According to DFT-PBEsol, ScAgSn<sub>2</sub>Se<sub>4</sub> (space group P-1) (P2/m order) has a volume of 23.6 Å³/atom.